Computed values

RPBE//rev-vdW-DF2 gives CHCHCCHCH_ad → CHCHCCHC_ad + H_ad on TiSi$_2$(021) (C49 phase, Si termination, axes b > c > a) (remark: not checked against measurements) a reaction energy E$_{rxn}$, non-interacting separate adsorbates of 0.38 eV.
RPBE//rev-vdW-DF2 predicts that the reaction CH3NC* → CH2NC* + H* on Al/Co-terminated CoAl(110) (remark: not checked against measurements) has a reaction energy E$_{rxn}$, non-interacting separate adsorbates of 0.10 eV.
optB88-vdW//rev-vdW-DF2 gives the reaction MoO* → Mo* + O* on Mo/N-terminated β-Mo2N(001) (remark: this method puts whole depositions too far uphill) a reaction energy E$_{rxn}$, non-interacting separate adsorbates of 0.77 eV.
optB88-vdW//rev-vdW-DF2 predicts that the loss of one H atom from adsorbed Ru(C$_2$H$_5$)F$_4$ to the Ru(0001) surface, leaving Ru(C$_2$H$_4$)F$_4$* and H* (remark: this method puts whole depositions too far uphill) has a reaction energy E$_{rxn}$, non-interacting separate adsorbates of -0.34 eV.